Q: What does r²SCAN give for Pb2Re2O9 (space group I-4)?
A: The net magnetic moment is 0.00 μB per atom.

Q: What does r²SCAN+rVV10 give for IrInS$_{3}$ (space group I4$_{1}$/amd, #141)?
A: The net magnetic moment is 0.00 μB per atom.

Q: What does r²SCAN give for Cu3HfTa3O11 (space group C2/c)?
A: The net magnetic moment is 0.00 μB per atom.

Q: What does r²SCAN give for InAg$_{3}$Mg$_{2}$ (space group P$\bar{3}$m1, #164)?
A: The net magnetic moment is 0.00 μB per atom.

Task: estimate the r²SCAN result for CaGeSeO6 (space group P-6c2).
Answer: net magnetic moment 0.00 μB per atom

Q: What does r²SCAN give for GeSi2O6 (space group P212121)?
A: The net magnetic moment is 0.00 μB per atom.

Q: What does r²SCAN+rVV10 give for SnBiPS (space group Pmn21)?
A: The net magnetic moment is 0.00 μB per atom.

Task: estimate the r²SCAN+rVV10 result for Al$_{4}$As$_{2}$S$_{3}$ (space group Imm2, #44).
Answer: net magnetic moment 0.00 μB per atom